{"formula": "orthorhombic ZnPt₂Ti₃", "sg": "Pmma", "xc": "r²SCAN", "density [g cm⁻³]": 10.79, "decomposition energy (negative if stable) [meV/atom]": 42, "cohesive energy per atom [eV per atom]": 5.24, "Fermi-level density of states [per eV per atom]": 0.40}
{"formula": "La4Pb2O", "sg": "I4/mmm", "xc": "r²SCAN", "second-highest principal plasma energy divided by the highest": 1, "fraction of incident solar radiation absorbed by a flat surface [%]": 54, "visible light transmittance of a film 10 nm thick [%]": 34, "plasmonic FOM (−Re ε/Im ε) at 633 nm": 0.00, "optical reflectance for 633 nm light [%]": 41, "reflectance contrast between polarisations at 633 nm [points]": 5}